Boltzmann equation in PET-MAD, on a structure that the potential relaxed and DFT didn't predicts that HfSrAs<sub>2</sub> [R-3m, no. 166] (temperature: 300, grain: 50) has a relative coherence contribution to the lattice thermal conductivity at 300 K (BTE, machine-learned potential) of 1 %, a proportion of heat-carrying phonon scattering due to 4-phonon interactions at 300 K (Peierls-Boltzmann equation, machine-learning force field) of 7 %, a mean free path above which phonons carry half of the heat at 300 K (Boltzmann transport, machine-learned potential) of 23.3 nm, a κ<sub>lat</sub> (a axis, 300 K, MLIP-BTE) of 5.01 W/m·K, a MLIP-based phonon thermal conductivity in the b direction at 300 K from Boltzmann transport theory of 5.01 W/m·K and a MLIP-based BTE lattice thermal conductivity along c at 300 K of 4.35 W/m·K.

Boltzmann equation in PET-MAD, on a structure that the potential relaxed and DFT didn't gives LaBiO4 [C2/c] (temperature: 300) a relative coherence contribution to the lattice thermal conductivity at 300 K (BTE, machine-learned potential) of 9 %, a proportion of heat-carrying phonon scattering due to 4-phonon interactions at 300 K (Peierls-Boltzmann equation, machine-learning force field) of 7 % and a mean free path above which phonons carry half of the heat at 300 K (Boltzmann transport, machine-learned potential) of 23.0 nm.

Boltzmann equation in PET-MAD, on a structure that the potential relaxed and DFT didn't predicts that SnCdO<sub>3</sub> [Pnma, no. 62] (temperature: 300) has a relative coherence contribution to the lattice thermal conductivity at 300 K (BTE, machine-learned potential) of 14 %, a proportion of heat-carrying phonon scattering due to 4-phonon interactions at 300 K (Peierls-Boltzmann equation, machine-learning force field) of 15 % and a mean free path above which phonons carry half of the heat at 300 K (Boltzmann transport, machine-learned potential) of 17.3 nm.

Boltzmann equation in PET-MAD, on a structure that the potential relaxed and DFT didn't gives TiGeO4 [I41md] (temperature: 300) a relative coherence contribution to the lattice thermal conductivity at 300 K (BTE, machine-learned potential) of 11 %, a proportion of heat-carrying phonon scattering due to 4-phonon interactions at 300 K (Peierls-Boltzmann equation, machine-learning force field) of 14 % and a mean free path above which phonons carry half of the heat at 300 K (Boltzmann transport, machine-learned potential) of 11.6 nm.

Boltzmann equation in PET-MAD, on a structure that the potential relaxed and DFT didn't predicts that RbKO2 [C2/c] (temperature: 300) has a relative coherence contribution to the lattice thermal conductivity at 300 K (BTE, machine-learned potential) of 16 %, a proportion of heat-carrying phonon scattering due to 4-phonon interactions at 300 K (Peierls-Boltzmann equation, machine-learning force field) of 15 % and a mean free path above which phonons carry half of the heat at 300 K (Boltzmann transport, machine-learned potential) of 8.5 nm.

Boltzmann equation in PET-MAD, on a structure that the potential relaxed and DFT didn't predicts that HfBe<sub>2</sub>F<sub>8</sub> [I-4, no. 82] (temperature: 300) has a relative coherence contribution to the lattice thermal conductivity at 300 K (BTE, machine-learned potential) of 4 %, a proportion of heat-carrying phonon scattering due to 4-phonon interactions at 300 K (Peierls-Boltzmann equation, machine-learning force field) of 5 % and a mean free path above which phonons carry half of the heat at 300 K (Boltzmann transport, machine-learned potential) of 57.7 nm.

Boltzmann equation in PET-MAD, on a structure that the potential relaxed and DFT didn't predicts that SrBe2As2 [P-3m1] (temperature: 300, grain: 50) has a relative coherence contribution to the lattice thermal conductivity at 300 K (BTE, machine-learned potential) of 1 %, a proportion of heat-carrying phonon scattering due to 4-phonon interactions at 300 K (Peierls-Boltzmann equation, machine-learning force field) of 14 %, a mean free path above which phonons carry half of the heat at 300 K (Boltzmann transport, machine-learned potential) of 43.7 nm and a direction-averaged κ<sub>L</sub> for 50 nm grains at 300 K from the phonon BTE with an MLIP of 9.48 W/m·K.

Boltzmann equation in PET-MAD, on a structure that the potential relaxed and DFT didn't gives SnGaRbO<sub>4</sub> [P2<sub>1</sub>/m, no. 11] (temperature: 300) a relative coherence contribution to the lattice thermal conductivity at 300 K (BTE, machine-learned potential) of 10 %, a proportion of heat-carrying phonon scattering due to 4-phonon interactions at 300 K (Peierls-Boltzmann equation, machine-learning force field) of 5 % and a mean free path above which phonons carry half of the heat at 300 K (Boltzmann transport, machine-learned potential) of 9.1 nm.

Boltzmann equation in PET-MAD, on a structure that the potential relaxed and DFT didn't gives SnAlK [P-6m2, no. 187] (temperature: 300, grain: 50) a relative coherence contribution to the lattice thermal conductivity at 300 K (BTE, machine-learned potential) of 0.0 %, a proportion of heat-carrying phonon scattering due to 4-phonon interactions at 300 K (Peierls-Boltzmann equation, machine-learning force field) of 17 %, a mean free path above which phonons carry half of the heat at 300 K (Boltzmann transport, machine-learned potential) of 43.7 nm and a direction-averaged κ<sub>L</sub> for 50 nm grains at 300 K from the phonon BTE with an MLIP of 2.8 W/m·K.

Boltzmann equation in PET-MAD, on a structure that the potential relaxed and DFT didn't gives PtZnMgO<sub>4</sub> [Imma, no. 74] (temperature: 300, grain: 20) a relative coherence contribution to the lattice thermal conductivity at 300 K (BTE, machine-learned potential) of 1 %, a proportion of heat-carrying phonon scattering due to 4-phonon interactions at 300 K (Peierls-Boltzmann equation, machine-learning force field) of 8 %, a mean free path above which phonons carry half of the heat at 300 K (Boltzmann transport, machine-learned potential) of 139.2 nm and a direction-averaged κ<sub>L</sub> for 20 nm grains at 300 K from the phonon BTE with an MLIP of 5.59 W/m·K.

Boltzmann equation in PET-OMat, on a structure that the potential relaxed and DFT didn't predicts that VAuCu<sub>2</sub>S<sub>4</sub> [P-42m, no. 111] (temperature: 300) has a relative coherence contribution to the lattice thermal conductivity at 300 K (BTE, machine-learned potential) of 5 %, a proportion of heat-carrying phonon scattering due to 4-phonon interactions at 300 K (Peierls-Boltzmann equation, machine-learning force field) of 29 % and a mean free path above which phonons carry half of the heat at 300 K (Boltzmann transport, machine-learned potential) of 81.2 nm.

Boltzmann equation in PET-MAD, on a structure that the potential relaxed and DFT didn't predicts that AgFr<sub>3</sub>Si<sub>4</sub> [Pmmn, no. 59] (temperature: 300) has a relative coherence contribution to the lattice thermal conductivity at 300 K (BTE, machine-learned potential) of 15 %, a proportion of heat-carrying phonon scattering due to 4-phonon interactions at 300 K (Peierls-Boltzmann equation, machine-learning force field) of 23 % and a mean free path above which phonons carry half of the heat at 300 K (Boltzmann transport, machine-learned potential) of 6.5 nm.

Boltzmann equation in PET-OMat, on a structure that the potential relaxed and DFT didn't gives OsLu<sub>2</sub>La<sub>2</sub>Br<sub>4</sub> [C2/c, no. 15] (temperature: 300) a relative coherence contribution to the lattice thermal conductivity at 300 K (BTE, machine-learned potential) of 30 %, a proportion of heat-carrying phonon scattering due to 4-phonon interactions at 300 K (Peierls-Boltzmann equation, machine-learning force field) of 14 % and a mean free path above which phonons carry half of the heat at 300 K (Boltzmann transport, machine-learned potential) of 6.7 nm.

Boltzmann equation in PET-MAD, on a structure that the potential relaxed and DFT didn't gives TlNaSi<sub>2</sub>O<sub>5</sub> [P2<sub>1</sub>/c, no. 14] (temperature: 300) a relative coherence contribution to the lattice thermal conductivity at 300 K (BTE, machine-learned potential) of 40 %, a proportion of heat-carrying phonon scattering due to 4-phonon interactions at 300 K (Peierls-Boltzmann equation, machine-learning force field) of 15 % and a mean free path above which phonons carry half of the heat at 300 K (Boltzmann transport, machine-learned potential) of 1.5 nm.

Boltzmann equation in PET-MAD, on a structure that the potential relaxed and DFT didn't predicts that ZnICl [Pna2<sub>1</sub>, no. 33] (temperature: 300) has a relative coherence contribution to the lattice thermal conductivity at 300 K (BTE, machine-learned potential) of 10 %, a proportion of heat-carrying phonon scattering due to 4-phonon interactions at 300 K (Peierls-Boltzmann equation, machine-learning force field) of 20 % and a mean free path above which phonons carry half of the heat at 300 K (Boltzmann transport, machine-learned potential) of 13.9 nm.

Boltzmann equation in PET-MAD, on a structure that the potential relaxed and DFT didn't predicts that Pb<sub>2</sub>K<sub>2</sub>O<sub>3</sub> [I2<sub>1</sub>3, no. 199] (temperature: 300) has a relative coherence contribution to the lattice thermal conductivity at 300 K (BTE, machine-learned potential) of 27 %, a proportion of heat-carrying phonon scattering due to 4-phonon interactions at 300 K (Peierls-Boltzmann equation, machine-learning force field) of 16 % and a mean free path above which phonons carry half of the heat at 300 K (Boltzmann transport, machine-learned potential) of 15.6 nm.